Simulation summary

formula; symmetry; case; theory; calculated band gap [eV]
SrMgAgAl2 intermetallic; Imm2; (010) slab, slab thickness = 4.5 Å; AM05; 0.00
CuHg2BSeS3; P1; -; vdW-DF-cx; 0.29